Compound; Symmetry; Functional; Ca-site Vzz [×10²¹ V/m²]; Ca quadrupolar asymmetry parameter ηQ; Unsigned quadrupole coupling constant (QCC) of Ca [MHz]; Highest-frequency Ca NQR line [MHz]; La-site Vzz [×10²¹ V/m²]; La quadrupolar asymmetry parameter ηQ
CaLaPd4In2; P-6m2; r²SCAN; -1.95; 0.00; 1.92; 0.411; -8.19; 0.00